DFT results

DFT (r2SCAN) predicts that Cd₇Pb in P4/mmm, tetragonal has an average volume per atom of 23.2 A^3/atom.
DFT-PBEsol gives Sc₂ZnSn in P4/mmm, tetragonal an average volume per atom of 19.9 A^3/atom.
LAK gives MnFePtPd₉ in P3m1, trigonal (remark: doubtful: it includes the strain energy of another functional's geometry) a ΔE_f of -0.17 eV per atom.
DFT (r2SCAN) gives NaSb in P2₁/c, monoclinic (-0.8% (100) biaxial strain) a longest Na–neighbour distance in the first coordination sphere of 3.593 angstrom and a lattice strain Δd/d_0 of the (100) planes of 0.495 %.
r2SCAN+rVV10 predicts that CoNiCuAl3 in Cmcm has a density of states N(E) averaged over approximately E_F ± 0.4 eV of 0.465 states/eV per atom.
DFT-PBE gives VTaC₂ in P4/mmm, tetragonal (remark: without LO-TO splitting) an ω_max(Γ) of 678 cm^-1.
vdW-DF-C09 predicts that HfTa₂Nb₄N₇ in Cm, monoclinic (-0.5% (001) biaxial strain) has a density of states N(E) averaged over approximately E_F ± 0.4 eV of 0.359 states/eV per atom.
DFT-PBEsol predicts that Ti₆VSiC₄ in P6̄m2, hexagonal (+1% (101̄0) biaxial strain) has a density of states N(E) averaged over approximately E_F ± 0.4 eV of 0.522 states/eV per atom, a spin polarisation in the vicinity of the Fermi level of 3.56 %, a largest local magnetic moment (spin contribution) of 0.599 Bohr magnetons, a strain energy per atom of 2.609 meV per atom and a mean in-plane stress σ_∥ (positive = tensile) of 3.527 GPa.
DFT-PBE gives Ag₂PdH₄ in I4/mmm, tetragonal a lowest zone-center optical phonon frequency (negative if imaginary) of -385.0 cm^-1.
MACE-MPA-0 (machine-learned potential) gives CaTiO2Se in P3m1 a ΔE_f of -2.52 eV per atom.
GLLB-SC predicts that 6H-SiC has an orientationally averaged effective hole mass (harmonic average) of 0.618 m_0. Measurements on it find a hole mass of 1 m_e (6H, single overall value).
DFT (r2SCAN) predicts that Ni₃PtSi₄ in Pm, monoclinic has a cell length a of 5.226 angstrom, a unit cell dimension b of 3.414 angstrom, a c lattice constant of 5.706 angstrom, a density of 7.887 g/cc, an average nearest-neighbor distance ⟨d_NN⟩ of 2.300 angstrom and a lattice parameter β (conventional cell) of 90.21 deg.
PET-OMAD-S+D3(BJ) (machine-learned potential) predicts that Ga3Al4As7 in R3m (R3m order with 29% unlike pairs) has a lowest zone-center optical phonon frequency (negative if imaginary) of 33.29 cm^-1.
PET-OMat-S (machine-learned potential) predicts that Rb₃VSe₄ in I4̄2m, tetragonal has an average volume per atom of 44.9 A^3/atom.
r2SCAN+rVV10 predicts that SnGeP2 in R3m has an orientationally averaged effective hole mass (harmonic average) of 0.320 m_0.
DFT-PBE predicts that Bi₂TlAlO₆ in P4/mmm, tetragonal has a density of 9.166 g/cc, an average nearest-neighbor distance ⟨d_NN⟩ of 2.099 angstrom, a cell length a of 4.057 angstrom, a c lattice constant of 8.204 angstrom and a mean Tl-site bond distance (CN = 6) of 2.120 angstrom.